* gallium nitride, interstitial W atom, charge +1, spin 1/2, about Cs symmetry, nucleus: Ga with 4 N at 1.89 to 1.98 Å and 1 W at 2.57 Å, 2.57 Å from the atom with the most spin: DD-PBE0 on HSE06 geometries C_Q(⁶⁹Ga) -27.4 MHz, Voronoi atomic spin population ρ 0.010 electrons
* beta-gallium oxide in C2/m, Ge substitutional on Ga next to an O interstitial, charge 0, spin 1/2, on the Ga site with 4 O at a mean 1.84 Å, about C1 symmetry, nucleus: Ga with 6 O at 1.93 to 2.07 Å, 2.89 Å from the atom with the most spin: PBEsol on HSE06 geometries (remark: this charge is never the stable one) C_Q(⁶⁹Ga) -11.3 MHz, Voronoi atomic spin population ρ -0.003 electrons
* alpha-Al2O3 in R-3c, C on Al's site next to Ga on Al's site, charge +2, spin 1/2, about C1 symmetry, nucleus: Ga with 5 O at 1.81 to 2.12 Å, part of the defect, 4.26 Å from the atom with the most spin: PBEsol on HSE06 geometries C_Q(⁶⁹Ga) 29.9 MHz, Voronoi atomic spin population ρ 0.001 electrons
* baddeleyite (zirconia), Ga substitutional on Zr next to a Ga substitutional on Zr, charge -1, spin 1/2, about C1 symmetry, nucleus: Ga with 6 O at 1.93 to 2.07 Å, part of the defect, 1.98 Å from the atom with the most spin: HSE06 hybrid DFT (remark: this charge is never the stable one) C_Q(⁶⁹Ga) 15.6 MHz, quadrupole asymmetry parameter 0.13, Voronoi atomic spin population ρ -0.008 electrons, N_s↑ − N_s↓ in the atom's PAW sphere -0.004 electrons, p-projected spin magnetization within the atom's PAW sphere -0.006 electrons